Computed values

compound	symmetry	case	functional	remark	result
Fe5Ge	P-3m1	(11-20) surface, 4.0 Å film	HSE06	-	magnetic moment 2.43 μ_B/atom
Y$_{2}$C$_{3}$N$_{6}$	No. 2	Pd$_{\mathrm{Y}}$, site fraction 1/6	PBEsol	doubtful	cell spin magnetic moment 0.332 Bohr magnetons; largest local magnetic moment (spin contribution) 0.154 Bohr magnetons
MoPAs	Cmc21	(010) surface, 11.5 Å film	LDA	-	computed energy band gap 0.00 eV
Y$_{9}$Sn$_{3}$PTe$_{5}$	No. 5	near configuration	r2SCAN	doubtful: the reference from which the result counts may be unsound	pairwise interaction energy ΔE$_{int}$ (positive = repulsive) 0.022 eV